Calculated properties

Compound & Space group & Method & Remark & Enthalpy of mixing ΔH$_{mix}$ with respect to pure Fm-3m lead and Fm-3m aluminum [meV/atom] \\
\hline
AlPb & P4/mmm & DFT (PBEsol) & doubtful: the cell and its end members may not have kept one structure & 265.9 \\
Al$_{3}$Pb & Pm-3m & DFT (PBEsol) & doubtful: the cell and its end members may not have kept one structure & 285.1 \\